Computed values

With HSE06, we obtain for LaBiAl2O6 (R3, #146) a wavenumber of the most intense infrared band (HSE06) of 397 cm⁻¹, a HSE06 IIR of the most intense line of 3087 km/mol per formula unit, a volume-normalized sum of all IR mode intensities calculated with HSE06 of 92.73 km/mol per Å³, a relative contribution of the most intense peak to the total infrared intensity at the HSE06 level of 31 % and a HSE06 maximum zone-center phonon frequency without the non-analytical term correction of 761 cm⁻¹. Calculations on BeAl2O4 (Pnma) with HSE06 (remark: with a line 89% as strong at 525 cm⁻¹) yield a wavenumber of the most intense infrared band (HSE06) of 498 cm⁻¹. With HSE06, we obtain for Cs2MgSiS4 (C2, #5) a wavenumber of the most intense infrared band (HSE06) of 382 cm⁻¹, a HSE06 IIR of the most intense line of 791 km/mol per formula unit, a volume-normalized sum of all IR mode intensities calculated with HSE06 of 7.87 km/mol per Å³, a relative contribution of the most intense peak to the total infrared intensity at the HSE06 level of 39 % and a HSE06 maximum zone-center phonon frequency without the non-analytical term correction of 538 cm⁻¹.